Computed values

## C4H12GaNO in P21/c, No. 14
r2SCAN+rVV10 results
theoretical band gap: 4.85 eV

## CsCuI8Mn2 in P-3, No. 147
r2SCAN+U+rVV10 results
theoretical band gap: 0.00 eV

## C11H14N2OS in P-1
HSE results
theoretical band gap: 4.12 eV

## Al4AuCa2Pt in Amm2, No. 38
r²SCAN results
theoretical band gap: 0.00 eV

## Pt2S6V in P-1, No. 2
r2SCAN+rVV10 results
theoretical band gap: 0.06 eV

## wolframite-type MnMoO4 in P2/c
HSE results
theoretical band gap: 2.53 eV

## C26H20Eu2N4O18 in P-1, No. 2
r2SCAN+rVV10 results
theoretical band gap: 0.65 eV

## Co2Pd3Pt in C2/m
HSE results
theoretical band gap: 0.00 eV

## LaNpP4Sr2 in P2/m, No. 10
r2SCAN+rVV10 results
theoretical band gap: 0.00 eV

## MgAs2O6 in P-31m
HSE results
theoretical band gap: 5.29 eV

## Br2NbSe2 in P-1, No. 2
HSE results
theoretical band gap: 1.85 eV

## C6H4N3NaO3S in P21/c
HSE results
theoretical band gap: 4.34 eV

## filled skutterudite Co4Sb12Sn
r²SCAN results
theoretical band gap: 0.00 eV

## Cs2RbVBr6 in Fm-3m
r2SCAN+U+rVV10 results
theoretical band gap: 1.52 eV

## Sr2Ag2Al in C2/m
r²SCAN results
theoretical band gap: 0.00 eV

## Cu3Au3Ga2 in R32
r²SCAN results
theoretical band gap: 0.00 eV

## CsBiO3 in R-3
HSE results
theoretical band gap: 2.41 eV

## CaPb3Cl4F4 in P4mm
HSE results
theoretical band gap: 4.78 eV

## C8H12F6N4O6S2Zn in P-1, No. 2
HSE results
theoretical band gap: 6.24 eV

## Lu2O5Ti in Pnma, No. 62
HSE results
theoretical band gap: 5.10 eV

## PdPtSc2 in P4/mmm, No. 123
r²SCAN results
theoretical band gap: 0.00 eV

## SrAg2GeS4 in Pmn21
HSE results
theoretical band gap: 2.33 eV
experiment: SrAg2GeS4 (tetragonal): band gap = 1.73 eV

## Li8Mn4O11 in P1
HSE results
theoretical band gap: 3.32 eV

## Fe3Zn in P2/m
r²SCAN results
theoretical band gap: 0.00 eV

## Ba2PaPuO6 in P21/c
r2SCAN+U results
theoretical band gap: 1.52 eV

## IrLaRh in Imma, No. 74
r²SCAN results
theoretical band gap: 0.00 eV

## Br6La4Si in Pbam, No. 55
r2SCAN+rVV10 results
theoretical band gap: 0.00 eV

## C2H6ONCl in P21/m, No. 11
r2SCAN+rVV10 results
theoretical band gap: 4.74 eV

## CuF5Pd in Immm, No. 71
HSE results
theoretical band gap: 1.40 eV

## I6W in P-31m, No. 162
r2SCAN+rVV10 results
theoretical band gap: 0.00 eV

## Ca2SeS in R-3m
HSE results
theoretical band gap: 3.08 eV

## BaSr4Te5 in I4/mmm, No. 139
HSE results
theoretical band gap: 2.33 eV